DFT results

When Be on the C site (Be(C)) in 4H-SiC (4H polytype, charge -1, spin 1/2, on the quasi-cubic site of C, about Cs symmetry, nucleus: Si with 4 C at 1.89 to 1.91 Å, 3.15 Å from the atom with the most spin) is calculated with PBEsol on HSE06 geometries (remark: the isotropic part lacks core polarization), the Fermi-contact hyperfine coupling a for silicon-29 is 3.21 MHz and the anisotropic HF interaction constant b for ²⁹Si (defined by A∥ = a + 2b) is -1.77 MHz.